DFT results

Crystal & Space group & System & Method & Remark & Result \\
\hline
Nb4Co5Sb5 & I-4, no. 82 & neutral Vac_Sb (4-fold site), relative to the pure elements, supercell of 28 atoms & DFT (r2SCAN) & - & formation energy 5.57 eV \\
Mg2Cd2ZnTe5 & I-4m2, no. 119 & neutral Vac_Zn, supercell of 50 atoms & vdW-DF-C09 & doubtful & total magnetic moment per cell 0.234 Bohr magnetons; highest spin moment of any atom 0.045 Bohr magnetons \\